At the LDA level, rocksalt tin(II) sulfide (space group Fm3̄m, No. 225) shows an elastic Debye temperature θ_D of 304.9 K. Experimentally, SnS (Pnma) has a Debye temperature of 198 K (from elastic constants, ultrasonic pulse echo). At the PBEsol level, Pb4SnTe5 (space group I4/mmm) shows an elastic Debye temperature θ_D of 190.9 K. According to PBE, hexagonal CdPd (space group P6̄m2, No. 187) has an elastic Debye temperature θ_D of 220.2 K. According to PBEsol, CuPt-ordered GaInSb₂ (space group R3m, No. 160) (remark: doubtful: the k-mesh, or the interpolation on it, may be too coarse) has an elastic Debye temperature θ_D of 212.4 K.